beta-Si3N4, point defect Au_Si, charge 0, spin 1/2, about C1 symmetry, nucleus: N with 2 Si at 1.68 to 1.70 Å and 1 Au at 1.95 Å, 3.27 Å from the atom with the most spin | DD-PBE0 on HSE06 geometries (remark: the ground state is unsure) | ¹⁴N Fermi contact hyperfine constant: 5.03 MHz | nitrogen-14 anisotropic hyperfine parameter (A∥ − a)/2: 5.09 MHz | ¹⁴N nuclear quadrupole coupling constant: 3.09 MHz | net unpaired spin inside the atomic Voronoi polyhedron: 0.067 electrons